Simulation summary

## NdPa4O10 (R-3m)
r2SCAN meta-GGA results
remark: 4f moments left out; the magnetic order is undecided
magnetization M: 0.20 Bohr magnetons per atom

## MgMo9Zn7Al18Ge (P1), (100) surface
the study of adsorption in HSE06 (starting from r²SCAN's structures) results
E_ads(N) from HSE06: -1.67 eV